crystal, system, method, remark, shift of the vacuum level by the adsorbate (relative to the adsorbate-free surface) [eV]
"SiO₂(101) (α-cristobalite, single SiOH: 4.9 nm⁻²)", "adsorbed product of the step Ni(CO)4 → Ni(CO)3* + CO, surface coverage 0.61 nm⁻²", r2SCAN on r2SCAN+rVV10 geometries, the product may have lower forms, 0.06
hydroxylated monoclinic HfO₂(001) surface (7.6 bridging OH/nm²), "intact adsorbed acetylacetone (enol), surface coverage 0.95 nm⁻²", r2SCAN on r2SCAN+rVV10 geometries, "at best metastable, as a reacted form is lower", -0.95